Simulation summary

Calculations on L12 TmPt₃ with vdW-DF2 yield a unit cell dimension a of 4.229 angstrom. Experimentally, it has a = 4.042 Å (ordered Cu3Au type).
Calculations on scheelite-type europium(II) tungstate with HSEsol yield a high-frequency dielectric constant of 4.02. When EuWO4 (I41/a) is measured, the electronic permittivity is 3.24 (scheelite type).